Formula; Space group; Functional; Volume [Å³ per atom]
BaSrCaTeO₆; Cm; r2SCAN meta-GGA; 14.4
lead mercury telluride Pb₃HgTe₄; R3m; DFT (PBEsol); 41.9